Computed values

Task: estimate the r2SCAN+rVV10 result for bixbyite In2O3 (Ia-3).
Answer: (001) surface energy (lowest-energy termination) 1.851 J m⁻²

Task: estimate the r2SCAN meta-GGA result for kotulskite (PdTe) (P63/mmc) (face: (0 0 1)).
Answer: (001) surface energy (lowest-energy termination) 0.24 J m⁻² and electron work function ϕ of the (001) facet in its energetically favoured termination 4.93 eV

Q: What does r2SCAN meta-GGA give for Ga₂Hf₅N₃ (R3̄m, No. 166) (face: (0 0 1))?
A: The (001) surface energy (lowest-energy termination) is 1.91 J m⁻² and the electron work function ϕ of the (001) facet in its energetically favoured termination is 4.16 eV.

Q: What does r2SCAN meta-GGA give for Ti3GaC2 (P63/mmc) (face: (0 0 1))?
A: The (001) surface energy (lowest-energy termination) is 1.77 J m⁻² and the electron work function ϕ of the (001) facet in its energetically favoured termination is 4.53 eV.

Q: What does r2SCAN meta-GGA give for BaAg₂GeS₄ (I4̄2m, No. 121)?
A: The (001) surface energy (lowest-energy termination) is 0.35 J m⁻².

Q: What does r2SCAN meta-GGA give for MgTe (F-43m)?
A: The (001) surface energy (lowest-energy termination) is 0.566 J m⁻².

Q: What does r2SCAN meta-GGA give for ScFe₃Si₂ (P6/mmm, No. 191) (face: (0 0 1))?
A: The (001) surface energy (lowest-energy termination) is 1.33 J m⁻² and the electron work function ϕ of the (001) facet in its energetically favoured termination is 3.16 eV.

Q: What does r2SCAN meta-GGA give for lutetium aluminum garnet (Lu₃Al₅O₁₂)?
A: The (001) surface energy (lowest-energy termination) is 1.644 J m⁻².

Q: What does r2SCAN+rVV10 give for zinc-blende InAs (F4̄3m, No. 216)?
A: The (001) surface energy (lowest-energy termination) is 0.865 J m⁻².

Task: estimate the r2SCAN+rVV10 result for Ba₂HfO₄ (I4/mmm, No. 139).
Answer: (001) surface energy (lowest-energy termination) 0.729 J m⁻²

Task: estimate the r2SCAN meta-GGA result for Gd3Pd2Tl3 (P-62m) (face: (0 0 1)).
Answer: (001) surface energy (lowest-energy termination) 0.80 J m⁻² and electron work function ϕ of the (001) facet in its energetically favoured termination 4.04 eV